Formula  Space group  Theory  Formation energy from the elements [eV/atom]
LaGaGeO5  Pbam  r2SCAN meta-GGA  -2.56